* Ge2PtSe2Te2 (space group C2/m), atomically thin sheet, 3 layers: TASK ionization potential 5.37 eV
* W-Co-Pt compound WCoPt2 (space group I4/mmm), (100) face, 3.8 Å film: BEEF-vdW (remark: doubtful: it includes the strain energy of another functional's geometry) surface energy 2.29 J/m²
* ZrCuGe (zirconium copper germanide) (space group I4/mmm): GGA-PBEsol elastic constant C33 287.6 GPa, elastic constant C44 73.45 GPa, Poisson's ratio (Hill average) 0.249
* Pr-Ni-Cd compound PrNi4Cd (space group F-43m), Hg at the Cd position, 1 in 4: SevenNet-l3i5 (machine-learned potential) substitution energy 0.37 eV
* TaGe2 (space group P3212), Ni substituting for Ge, 1 in 18: r2SCAN meta-GGA (remark: doubtful: the average over energy may be far from the value at the Fermi level itself, and can even change the other way) density of states within about 0.4 eV of the Fermi level 0.320 states/eV per atom
* Ti2Te (titanium telluride) (space group I4/mmm), (101) face, 13.0 Å film: HSE06 hybrid DFT calculated band gap 0.00 eV
* PbFCl-type BaFI(100) surface, 11.5 Å film: HSE06 hybrid DFT calculated band gap 4.51 eV
* SrCF (space group C2/m): DD-r2SCANH calculated widest gap near the Fermi level 6.941 eV, calculated gap between filled and empty levels 6.941 eV